According to binary-encounter-Bethe (BEB) theory on Hartree-Fock orbitals with an ωB97M-V threshold, gaseous FeS (name: iron monosulfide) (remark: not checked against measurements; Hartree-Fock's electronic state may differ from DFT's) has an electron-impact ionization rate coefficient (Maxwellian electrons, kT = 2 eV) of 4.6e-16 m³/s, an electron-impact ionization rate coefficient (Maxwellian electrons, kT = 3 eV) of 2.9e-15 m³/s, an electron-impact ionization rate coefficient (Maxwellian electrons, kT = 5 eV) of 1.5e-14 m³/s and an electron-impact ionization rate coefficient (Maxwellian electrons, kT = 10 eV) of 6e-14 m³/s.